formula & system & method & remark & initial-state chemical shift of the Ga 1s binding energy from its mean in the defect-free film [eV] & initial-state Ga 1s core-level shift (CLS) from the same atom's binding energy in the pristine structure [eV] \\
\hline
amorphous Ga-Zn oxide (Ga:Zn = 2:1) & Ga atom (bonded to 4 O; 3.68 Å from the defect) at an O vacancy (charge +2; the missing O was bonded to 2 Ga and 1 Zn; nearest metals Ga at 1.9 Å, Ga at 2.1 Å, Zn at 2.5 Å, Ga at 3.4 Å and Ga at 3.5 Å) & r2SCAN & not checked against measurements; a learned potential made the glass; without the cell's charged background, about 0.2 eV higher per unit of positive charge; with the core hole its sign may differ & 0.38 & 0.63 \\
a-InGaZnO$_{4}$ (low density, 5.53 g/cc) & Ga atom (bonded to 5 O; 3.94 Å from the defect) at an O vacancy with one H 2.2 Å away (charge -1; as H on metal; the missing O was bonded to 2 In and 1 Ga; the metals nearest to the vacant site are In at 1.4 Å, In at 1.9 Å, Ga at 2.9 Å, Zn at 3.0 Å and Ga at 3.1 Å) & r2SCAN & not checked against measurements; a learned potential made the glass; it may ionize in a larger cell; metals trap two of the electrons, and in HSE06 such forms are almost never as stable as charge +1; without the cell's charged background, about 0.2 eV higher per unit of positive charge; with the core hole its sign may differ & -0.33 & -0.12 \\
amorphous Ga$_{2}$O$_{3}$ (a-Ga$_{2}$O$_{3}$) & Ga atom (bonded to 5 O; 2.94 Å from the defect) at an O vacancy holding two H (charge 0; as two H on metals; the missing O was bonded to 3 Ga; nearest metals Ga at 1.9 Å, Ga at 2.2 Å, Ga at 2.6 Å, Ga at 2.7 Å and Ga at 2.9 Å) & r2SCAN & not checked against measurements; a learned potential made the glass; with the core hole its sign may differ & -0.05 & 0.06 \\
a-In-Ga-O (cation ratio In:Ga = 1:1) & Ga atom (bonded to 5 O; to 6 O without the defect; 3.99 Å from the defect) at an O vacancy holding one H (charge -1; as H on metal; the missing O was bonded to 4 In; nearest metals In at 2.0 Å, In at 2.1 Å, In at 2.3 Å, In at 2.4 Å and In at 3.8 Å) & r2SCAN & not checked against measurements; a learned potential made the glass; it may ionize in a larger cell; metals trap two of the electrons, and in HSE06 such forms are almost never as stable as charge +1; without the cell's charged background, about 0.2 eV higher per unit of positive charge; with the core hole its sign may differ & -0.22 & -0.06 \\
a-Ga-Zn-O (cation ratio Ga:Zn = 5:1) & Ga atom (with a share of the trapped electrons; neighbours O at 1.84, 1.94 and 2.00 Å; nearest metal Ga at 2.46 Å; 1.52 Å from the defect) at an O vacancy (charge 0; the missing O was bonded to 3 Ga; nearest metals Ga at 1.5 Å, Ga at 1.6 Å, Ga at 2.1 Å, Ga at 3.6 Å and Ga at 3.7 Å) & r2SCAN & not checked against measurements; a learned potential made the glass; with the core hole its sign may differ & 0.29 & 0.18 \\
a-In-Ga-O (cation ratio In:Ga = 1:5) & Ga atom (bonded to 4 O; 3.36 Å from the defect) at an O vacancy (charge +2; the missing O was bonded to 3 Ga; nearest metals Ga at 2.0 Å, Ga at 2.0 Å, Ga at 2.3 Å, Ga at 2.8 Å and Ga at 3.0 Å) & r2SCAN & not checked against measurements; a learned potential made the glass; without the cell's charged background, about 0.2 eV higher per unit of positive charge; with the core hole its sign may differ & 0.48 & 0.30 \\
amorphous In-Ga-Zn oxide (In:Ga:Zn = 3:2:1) & Ga atom (neighbours O at 1.84, 1.87, 1.87 and 1.92 Å; nearest metal In at 3.17 Å; 2.46 Å from the defect) at interstitial H (charge +1; as a hydroxyl; nearest metals Zn at 2.4 Å, Ga at 2.5 Å, Zn at 2.5 Å, In at 2.9 Å and In at 3.1 Å) & r2SCAN & not checked against measurements; a learned potential made the glass; without the cell's charged background, about 0.2 eV higher per unit of positive charge; with the core hole its sign may differ & 0.13 & 0.67 \\
a-In-Ga-O (cation ratio In:Ga = 2:1) & Ga atom (bonded to 4 O; 2.86 Å from the defect) at interstitial H (charge +1; as a hydroxyl; nearest metals Ga at 2.4 Å, In at 2.6 Å, Ga at 2.9 Å, In at 2.9 Å and In at 3.1 Å) & r2SCAN & not checked against measurements; a learned potential made the glass; without the cell's charged background, about 0.2 eV higher per unit of positive charge; with the core hole its sign may differ & 0.04 & 0.08 \\
amorphous In-Ga-Zn oxide (In:Ga:Zn = 2:1:2) & Ga atom (bonded to 6 O; to 5 O without the defect; 2.45 Å from the defect) at interstitial H (charge +1; as a hydroxyl; nearest metals Zn at 2.3 Å, Ga at 2.5 Å, Zn at 2.5 Å, In at 2.7 Å and Ga at 2.9 Å) & r2SCAN & not checked against measurements; a learned potential made the glass; without the cell's charged background, about 0.2 eV higher per unit of positive charge; with the core hole its sign may differ & -0.23 & -0.04 \\
a-Ga-Zn-O (cation ratio Ga:Zn = 1:1) & Ga atom (bonded to 4 O; 3.71 Å from the defect) at interstitial H (charge +1; as a hydroxyl; nearest metals Ga at 2.4 Å, Zn at 2.7 Å, Ga at 2.8 Å, Zn at 2.8 Å and Ga at 3.4 Å) & r2SCAN & not checked against measurements; a learned potential made the glass; without the cell's charged background, about 0.2 eV higher per unit of positive charge; with the core hole its sign may differ & -0.21 & 0.06 \\
amorphous In-Ga-Zn oxide (In:Ga:Zn = 1:4:1) & Ga atom (neighbours O at 1.86, 1.96, 2.01 and 2.03 Å; H at 1.57 Å; nearest metal Ga at 2.90 Å; 1.57 Å from the defect) at an O vacancy with one H 2.6 Å away (charge -1; as H on metal; the missing O was bonded to 1 In and 2 Ga; the metals nearest to the vacant site are Ga at 1.4 Å, In at 1.9 Å, Ga at 2.1 Å, Zn at 3.1 Å and Ga at 3.4 Å) & r2SCAN & not checked against measurements; a learned potential made the glass; metals trap two of the electrons, and in HSE06 such forms are almost never as stable as charge +1; without the cell's charged background, about 0.2 eV higher per unit of positive charge; with the core hole its sign may differ & -0.50 & 0.02 \\
amorphous InGaZnO_x (In/Ga/Zn molar ratio 1/2/1) & Ga atom (bonded to 4 O; 3.06 Å from the defect) at an O vacancy (charge 0; the missing O was bonded to 2 Ga and 1 Zn; nearest metals Ga at 1.6 Å, Ga at 1.9 Å, Zn at 2.6 Å, Ga at 3.0 Å and Ga at 3.1 Å) & r2SCAN & not checked against measurements; a learned potential made the glass; with the core hole its sign may differ & 0.02 & 0.21 \\
a-Ga-Zn-O (cation ratio Ga:Zn = 1:5) & Ga atom (bonded to 4 O; 3.49 Å from the defect) at interstitial H (charge -1; as H on metal; nearest metals Zn at 1.6 Å, Zn at 1.7 Å, Zn at 3.1 Å, Zn at 3.5 Å and Ga at 3.5 Å) & r2SCAN & not checked against measurements; a learned potential made the glass; usually not the lowest form at this charge; includes a lasting rearrangement of the glass; without the cell's charged background, about 0.2 eV higher per unit of positive charge; with the core hole its sign may differ & -0.02 & -0.05 \\
amorphous InGaZnO_x (In/Ga/Zn molar ratio 3/1/1) & Ga atom (neighbours O at 1.83, 1.88, 2.08 and 2.25 Å; H at 1.66 Å; nearest metal In at 3.09 Å; 1.66 Å from the defect) at an O vacancy holding one H (charge +1; as H on metal; the missing O was bonded to 2 In and 1 Ga; nearest metals Ga at 1.8 Å, In at 2.1 Å, In at 2.6 Å, In at 3.2 Å and In at 3.7 Å) & r2SCAN & not checked against measurements; a learned potential made the glass; without the cell's charged background, about 0.2 eV higher per unit of positive charge; with the core hole its sign may differ & 0.82 & 0.65 \\
amorphous In-Ga oxide (In:Ga = 1:2) & Ga atom (with a share of the trapped electrons; neighbours O at 1.84, 1.89 and 2.00 Å; nearest metal Ga at 2.47 Å; 1.57 Å from the defect) at an O vacancy (charge 0; the missing O was bonded to 2 Ga; nearest metals Ga at 1.6 Å, Ga at 1.7 Å, Ga at 2.6 Å, In at 3.3 Å and In at 3.5 Å) & r2SCAN & not checked against measurements; a learned potential made the glass; with the core hole its sign may differ & 0.15 & 0.55 \\
amorphous InGaZnO_x (In/Ga/Zn molar ratio 10/1/1) & Ga atom (neighbours O at 1.85, 1.85, 2.03 and 2.13 Å; H at 1.64 Å; nearest metal In at 3.03 Å; 1.64 Å from the defect) at an O vacancy holding one H (charge +1; as H on metal; the missing O was bonded to 3 In and 1 Ga; nearest metals Ga at 1.8 Å, In at 2.2 Å, In at 2.5 Å, In at 2.8 Å and In at 3.6 Å) & r2SCAN & not checked against measurements; a learned potential made the glass; the structure isn't a minimum in HSE06; without the cell's charged background, about 0.2 eV higher per unit of positive charge; with the core hole its sign may differ & 0.31 & 0.28 \\